- CH2 on the Ru(0001) surface at a hexafluoroacetylacetonate precoverage of 1.3 nm⁻², 1.59 nm² cell, hfac: hexafluoroacetylacetonate: r2SCAN+rVV10//rev-vdW-DF2 (remark: the same calculation in rev-vdW-DF2 missed its lab check on clean surfaces) formation energy (against CH4(g) and H2(g)) 0.34 eV